First-principles data

Formula & Case & Functional & Remark & Result \\
\hline
Pca2_1 Hf0.5Zr0.5O2:(Y,Ge) with 6.25% Y and 3.12% Ge on the cation sublattice and 1.56% charge-compensating V_O on the O sublattice & stress-free, one quasi-random Zr15Hf14Y2GeO63 cell & r2SCAN+rVV10 & - & mean static dielectric constant at fixed strain 24.0; ε_11^S (static, a = long axis) 20.3; static relative permittivity ε_r along the b axis at constant strain 25.0; static dielectric tensor component ε_33 at fixed strain, with 3 along the polar axis c 26.8 \\
Pca2_1 Hf0.5Zr0.5O2:(Gd,Ga) with 3.12% Gd and 3.12% Ga on the cation sublattice and 1.56% charge-compensating V_O on the O sublattice & stress-free, one quasi-random Hf15Zr15GdGaO63 cell & r2SCAN meta-GGA & - & mean static dielectric constant at fixed strain 24.6; ε_11^S (static, a = long axis) 20.8; static relative permittivity ε_r along the b axis at constant strain 25.8; static dielectric tensor component ε_33 at fixed strain, with 3 along the polar axis c 27.2 \\
polar orthorhombic (Pca21) Hf0.5Zr0.5O2 with Y on 12.5% of the cation sites and compensating vacancies on 3.12% of the O sites & (001) film at -2% biaxial strain, one quasi-random Hf14Zr14Y4O62 cell & r2SCAN+rVV10 & not checked against measurements & mean static dielectric constant at fixed strain 23.2; through-thickness static dielectric constant at fixed strain 27.7; average ion-clamped dielectric constant ε_∞ 4.74; ε_11^S (static, a = long axis) 19.5; static relative permittivity ε_r along the b axis at constant strain 22.2; static dielectric tensor component ε_33 at fixed strain, with 3 along the polar axis c 27.7 \\
Tm-doped tetragonal (P42/nmc) Hf0.5Zr0.5O2 with Tm on 18.8% of cation sites and compensating vacancies on 4.69% of O sites & stress-free, one quasi-random Hf13Zr13Tm6O61 cell & DFT (PBEsol) & the same calculation in r2SCAN+rVV10 missed its lab check; nearer to cubic than to tetragonal & mean static dielectric constant at fixed strain 36.4; smallest principal component of the clamped static dielectric tensor 29.3; intermediate principal value of the clamped static dielectric tensor 34.0; highest principal static relative permittivity at constant strain 46.0 \\
tetragonal (P42/nmc) ZrO2 with Be on 6.25% of the cation sites and compensating vacancies on 3.12% of the O sites & stress-free, one quasi-random Zr30Be2O62 cell & DFT-LDA & the same calculation in r2SCAN+rVV10 missed its lab check & mean static dielectric constant at fixed strain 34.7; smallest principal component of the clamped static dielectric tensor 22.5; intermediate principal value of the clamped static dielectric tensor 33.7; highest principal static relative permittivity at constant strain 47.8 \\
cation-codoped polar orthorhombic HfO2 containing In (3.12% of cation sites) and Ta (3.12% of cation sites) & stress-free, one quasi-random Hf30InTaO64 cell & HSE06 hybrid DFT & - & mean static dielectric constant at fixed strain 21.1; ε_11^S (static, a = long axis) 18.6; static relative permittivity ε_r along the b axis at constant strain 22.9; static dielectric tensor component ε_33 at fixed strain, with 3 along the polar axis c 21.7 \\
polar o-phase of ZrO2 (Pca2₁) & (011) film at 0% biaxial strain & DFT (PBEsol) & not checked against measurements & mean static dielectric constant at fixed strain 26.3; through-thickness static dielectric constant at fixed strain 28.2; average ion-clamped dielectric constant ε_∞ 5.52; ε_11^S (static, a = long axis) 22.6; static relative permittivity ε_r along the b axis at constant strain 29.0; static dielectric tensor component ε_33 at fixed strain, with 3 along the polar axis c 27.4 \\
P21/c-phase Hf0.5Zr0.5O2 with an uncompensated oxygen-vacancy concentration of 4.69% of oxygen sites & stress-free, one quasi-random Hf16Zr16O61 cell & HSE06 hybrid DFT & not checked against measurements & mean static dielectric constant at fixed strain 18.4; average ion-clamped dielectric constant ε_∞ 4.94; smallest principal component of the clamped static dielectric tensor 15.3; intermediate principal value of the clamped static dielectric tensor 18.7; highest principal static relative permittivity at constant strain 21.0 \\
monoclinic P21/c Hf0.25Zr0.75O2 with 12.5% cation-site Gd doping and 3.12% of O sites vacant for charge compensation & stress-free, one quasi-random Zr21Hf7Gd4O62 cell & HSE06 hybrid DFT & - & mean static dielectric constant at fixed strain 18.8; smallest principal component of the clamped static dielectric tensor 16.4; intermediate principal value of the clamped static dielectric tensor 19.2; highest principal static relative permittivity at constant strain 20.8 \\
polar orthorhombic (Pca21) ZrO2 with Ca on 3.12% of the cation sites and compensating vacancies on 1.56% of the O sites & (111) film at +2% biaxial strain, one quasi-random Zr31CaO63 cell & DFT (PBEsol) & not checked against measurements & mean static dielectric constant at fixed strain 29.5; through-thickness static dielectric constant at fixed strain 29.1; average ion-clamped dielectric constant ε_∞ 5.43; ε_11^S (static, a = long axis) 23.9; static relative permittivity ε_r along the b axis at constant strain 31.6; static dielectric tensor component ε_33 at fixed strain, with 3 along the polar axis c 33.1 \\
monoclinic (P21/c) HfO2 with Al on 12.5% of the cation sites and compensating vacancies on 3.12% of the O sites, with the dopants filling adjacent cation planes in turn, normal to the polar phase's a axis & stress-free, Hf28Al4O62 cell & HSE06 hybrid DFT & - & mean static dielectric constant at fixed strain 17.3; smallest principal component of the clamped static dielectric tensor 14.3; intermediate principal value of the clamped static dielectric tensor 17.5; highest principal static relative permittivity at constant strain 20.0 \\
TiO2 (anatase, 8 f.u.) with Ti partially replaced by 1 In and 1 P & lowest arrangement found, stress-free, space group Cm, the ideal anatase cell's axes a ≤ b, single domain at 0 K and fixed strain & DFT (PBEsol) & the same calculation in r2SCAN+rVV10 missed its lab check; the cell is polar, so this may be a frozen ferroelectric's response & Tr(ε_static)/3 32.9; zero-frequency relative permittivity along a 46.1; b-axis static dielectric constant 34.3; static permittivity ε_c 18.3 \\
polar orthorhombic (Pca21) HfO2 with Si on 6.25% of the cation sites and Ce on 6.25% of the cation sites & stress-free, one quasi-random Hf28Si2Ce2O64 cell & DFT-LDA & - & mean static dielectric constant at fixed strain 23.7; ε_11^S (static, a = long axis) 19.4; static relative permittivity ε_r along the b axis at constant strain 25.1; static dielectric tensor component ε_33 at fixed strain, with 3 along the polar axis c 26.6 \\
polar orthorhombic (Pca21) HfO2 & (001) film at -3% biaxial strain & DFT (PBEsol) & not checked against measurements & mean static dielectric constant at fixed strain 20.2; through-thickness static dielectric constant at fixed strain 21.1; average ion-clamped dielectric constant ε_∞ 5.17; ε_11^S (static, a = long axis) 18.0; static relative permittivity ε_r along the b axis at constant strain 21.5; static dielectric tensor component ε_33 at fixed strain, with 3 along the polar axis c 21.1 \\
Ruddlesden-Popper phase Ba2TiO4 & (001) film at 0% biaxial strain, space group Fmm2, the ideal Ruddlesden-Popper cell's axes a ≤ b, single domain at 0 K and fixed strain & DFT (PBEsol) & the same calculation in r2SCAN+rVV10 missed its lab check; functionals disagree on whether it's polar; the cell is polar, so this may be a frozen ferroelectric's response & Tr(ε_static)/3 108; out-of-plane static dielectric constant 21.0; zero-frequency relative permittivity along a 152; b-axis static dielectric constant 152; static permittivity ε_c 21.0 \\
Hf0.5Zr0.5O2 (polar orthorhombic Pca2₁) doped with Ga on 6.25% of the cation sublattice and charge-balanced by vacancies on 1.56% of O sites & (001) film at -1% biaxial strain, one quasi-random Hf15Zr15Ga2O63 cell & DFT-LDA & not checked against measurements & mean static dielectric constant at fixed strain 24.0; through-thickness static dielectric constant at fixed strain 27.7; average ion-clamped dielectric constant ε_∞ 5.27; ε_11^S (static, a = long axis) 19.9; static relative permittivity ε_r along the b axis at constant strain 24.3; static dielectric tensor component ε_33 at fixed strain, with 3 along the polar axis c 27.7 \\
monoclinic P21/c Hf0.5Zr0.5O2 with 6.25% cation-site Y doping and 1.56% of O sites vacant for charge compensation & clamped to the polar phase's (001) plane at +2% biaxial strain, in its own lowest orientation, one quasi-random Hf15Zr15Y2O63 cell & DFT-LDA & not checked against measurements & mean static dielectric constant at fixed strain 18.0; strain-clamped static permittivity along the film normal, with both the long axis and the twofold axis in the plane of the film 20.2; average ion-clamped dielectric constant ε_∞ 5.02; smallest principal component of the clamped static dielectric tensor 15.5; intermediate principal value of the clamped static dielectric tensor 18.2; highest principal static relative permittivity at constant strain 20.2 \\
monoclinic P21/c HfO2 with 3.12% cation-site Ba doping and 1.56% of O sites vacant for charge compensation & clamped to the polar phase's (001) plane at -3% biaxial strain, in its own lowest orientation, one quasi-random Hf31BaO63 cell & DFT-LDA & not checked against measurements & mean static dielectric constant at fixed strain 16.8; static κ normal to the film at fixed strain, long axis out-of-plane, 2-fold axis in-plane 14.8; average ion-clamped dielectric constant ε_∞ 5.05; smallest principal component of the clamped static dielectric tensor 14.4; intermediate principal value of the clamped static dielectric tensor 17.6; highest principal static relative permittivity at constant strain 18.3 \\
anatase TiO2 with 1 Ca for Ti and 2 interstitial H in 16 formula units & lowest arrangement found, stress-free, space group C2, the ideal anatase cell's axes a ≤ b, single domain at 0 K and fixed strain & r2SCAN+rVV10 with PBEsol's Born charges and ε∞ & this method missed its lab check & Tr(ε_static)/3 42.8; zero-frequency relative permittivity along a 50.4; b-axis static dielectric constant 50.4; static permittivity ε_c 27.6 \\
P21/c-phase ZrO2 with an uncompensated oxygen-vacancy concentration of 3.12% of oxygen sites & clamped to the polar phase's (001) plane at 0% biaxial strain, in its own lowest orientation, Zr32O62 cell & DFT (PBEsol) & not checked against measurements & mean static dielectric constant at fixed strain 21.3; static κ normal to the film at fixed strain, long axis out-of-plane, 2-fold axis in-plane 17.3; average ion-clamped dielectric constant ε_∞ 6.15; smallest principal component of the clamped static dielectric tensor 17.1; intermediate principal value of the clamped static dielectric tensor 22.8; highest principal static relative permittivity at constant strain 23.9 \\
(Zn, W) co-doped monoclinic ZrO2 (P21/c) with 3.12% Zn and 3.12% W on the cation sites & stress-free, one quasi-random Zr30ZnWO64 cell & r2SCAN meta-GGA & - & mean static dielectric constant at fixed strain 21.0; smallest principal component of the clamped static dielectric tensor 17.2; intermediate principal value of the clamped static dielectric tensor 22.0; highest principal static relative permittivity at constant strain 23.7 \\
Ga-doped tetragonal (P42/nmc) ZrO2 with Ga on 6.25% of cation sites and compensating vacancies on 1.56% of O sites & clamped to the polar phase's (001) plane at +1% biaxial strain, in its own lowest orientation, one quasi-random Zr30Ga2O63 cell & DFT-LDA & the same calculation in r2SCAN+rVV10 missed its lab check; functionals disagree widely & mean static dielectric constant at fixed strain 42.9; ε_⊥ at constant strain (4-fold axis in-plane) 52.4; smallest principal component of the clamped static dielectric tensor 19.7; intermediate principal value of the clamped static dielectric tensor 52.0; highest principal static relative permittivity at constant strain 56.9 \\
polar orthorhombic (Pca21) ZrO2 with Y on 6.25% of the cation sites and Ta on 6.25% of the cation sites & (001) film at -2% biaxial strain, one quasi-random Zr28Y2Ta2O64 cell & r2SCAN+rVV10 & not checked against measurements & mean static dielectric constant at fixed strain 23.7; through-thickness static dielectric constant at fixed strain 26.1; average ion-clamped dielectric constant ε_∞ 5.05; ε_11^S (static, a = long axis) 20.3; static relative permittivity ε_r along the b axis at constant strain 24.6; static dielectric tensor component ε_33 at fixed strain, with 3 along the polar axis c 26.1 \\
rutile TiO2 supercell (8 formula units) containing 1 oxygen vacancy and 1 Ca substituting for Ti & lowest arrangement found, stress-free, space group Cm, the ideal rutile cell's axes a ≤ b, single domain at 0 K and fixed strain & DFT-LDA & the same calculation in r2SCAN+rVV10 missed its lab check; undoped rutile TiO2 comes out much too soft & Tr(ε_static)/3 34.5; zero-frequency relative permittivity along a 34.7; b-axis static dielectric constant 34.7; static permittivity ε_c 34.3 \\
tetragonal ZrO2 in P42/nmc with Y at 6.25% and Ge at 3.12% of the cation sites and O vacancies at 1.56% of the O sites for charge neutrality & stress-free, one quasi-random Zr29Y2GeO63 cell & r2SCAN meta-GGA & the same calculation in r2SCAN+rVV10 missed its lab check & mean static dielectric constant at fixed strain 36.9; smallest principal component of the clamped static dielectric tensor 21.4; intermediate principal value of the clamped static dielectric tensor 42.8; highest principal static relative permittivity at constant strain 46.6 \\
polar orthorhombic (Pca21) Hf0.5Zr0.5O2 with La on 12.5% of the cation sites, Ce on 6.25% of the cation sites and compensating vacancies on 3.12% of the O sites & stress-free, one quasi-random Hf13Zr13La4Ce2O62 cell & HSE06 hybrid DFT & the polar phase is strongly distorted & mean static dielectric constant at fixed strain 27.2; ε_11^S (static, a = long axis) 23.3; static relative permittivity ε_r along the b axis at constant strain 27.4; static dielectric tensor component ε_33 at fixed strain, with 3 along the polar axis c 30.8 \\
polar orthorhombic (Pca21) ZrO2 with Be on 3.12% of the cation sites and compensating vacancies on 1.56% of the O sites & (111) film at +2% biaxial strain, one quasi-random Zr31BeO63 cell & r2SCAN meta-GGA & not checked against measurements; the polar phase is strongly distorted & mean static dielectric constant at fixed strain 29.8; through-thickness static dielectric constant at fixed strain 31.6; average ion-clamped dielectric constant ε_∞ 4.91; ε_11^S (static, a = long axis) 22.0; static relative permittivity ε_r along the b axis at constant strain 31.1; static dielectric tensor component ε_33 at fixed strain, with 3 along the polar axis c 36.4 \\
rutile TiO2 & (100) film at +1% biaxial strain, space group Pnn2, the ideal rutile cell's axes, single domain at 0 K and fixed strain & DFT (PBEsol) & the same calculation in r2SCAN+rVV10 missed its lab check; functionals disagree on whether it's polar; the cell is polar, so this may be a frozen ferroelectric's response; undoped rutile TiO2 comes out much too soft & Tr(ε_static)/3 346; out-of-plane static dielectric constant 259; zero-frequency relative permittivity along a 259; b-axis static dielectric constant 385; static permittivity ε_c 394 \\
perovskite-type SrTiO3 in which barium replaces 4 of the strontium atoms in 8 formula units & one quasi-random cell, (110) film at +2% biaxial strain, space group Cc, pseudocubic axes a ≤ b, single domain at 0 K and fixed strain & DFT-LDA & the same calculation in r2SCAN+rVV10 missed its lab check; for one orientation of the dopants; the cell is polar, so this may be a frozen ferroelectric's response; omits the quantum motion that keeps real SrTiO3 non-polar & Tr(ε_static)/3 118; out-of-plane static dielectric constant 133; zero-frequency relative permittivity along a 148; b-axis static dielectric constant 148; static permittivity ε_c 56.8 \\
tetragonal HfO2 in P42/nmc with La at 6.25% and Sc at 6.25% of the cation sites and O vacancies at 3.12% of the O sites for charge neutrality & stress-free, one quasi-random Hf28La2Sc2O62 cell & r2SCAN meta-GGA & the same calculation in r2SCAN+rVV10 missed its lab check; the tetragonal cell is distorted, and is tetragonal only on average & mean static dielectric constant at fixed strain 36.1; smallest principal component of the clamped static dielectric tensor 24.6; intermediate principal value of the clamped static dielectric tensor 34.8; highest principal static relative permittivity at constant strain 48.9 \\
tetragonal ZrO2 in P42/nmc with La at 12.5% and Ge at 6.25% of the cation sites and O vacancies at 3.12% of the O sites for charge neutrality & stress-free, one quasi-random Zr26La4Ge2O62 cell & DFT-LDA & the same calculation in r2SCAN+rVV10 missed its lab check; the tetragonal cell is distorted, and is tetragonal only on average & mean static dielectric constant at fixed strain 32.4; smallest principal component of the clamped static dielectric tensor 27.9; intermediate principal value of the clamped static dielectric tensor 29.5; highest principal static relative permittivity at constant strain 39.9 \\
perovskite-type SrTiO3 in which zirconium replaces 1 of the titanium atoms in 4 formula units & stress-free, space group P1, pseudocubic axes a ≤ b ≤ c, single domain at 0 K and fixed strain & DFT-LDA & the same calculation in r2SCAN+rVV10 missed its lab check; the cell is polar, so this may be a frozen ferroelectric's response; omits the quantum motion that keeps real SrTiO3 non-polar & Tr(ε_static)/3 195; zero-frequency relative permittivity along a 339; b-axis static dielectric constant 190; static permittivity ε_c 54.8 \\